* Pd3TeSe5 in P3m1: PBE+D3(BJ) heat of formation -0.30 eV per atom
* V4CoAs in P4/mcc: DFT-PBE heat of formation -0.17 eV per atom
* Rb3Sr in Pm-3m: DFT-r2SCAN heat of formation 0.13 eV per atom
* MgO in Fm-3m: DFT-PBEsol heat of formation -2.79 eV per atom; vs expt.: formation enthalpy = -143.84 kcal/mol (periclase)
* Nb4CP3 in Pmmm: DFT-PBEsol heat of formation -0.60 eV per atom
* Ni3Ag3Sn2 in P4mm: vdW-DF-cx heat of formation 0.01 eV per atom
* HfZr2TiO8 in Pmm2: DFT-PBE (remark: doubtful: it includes the strain energy of another functional's geometry) heat of formation -3.27 eV per atom
* MgCdSn2O6 in R3: DFT-PBEsol heat of formation -1.86 eV per atom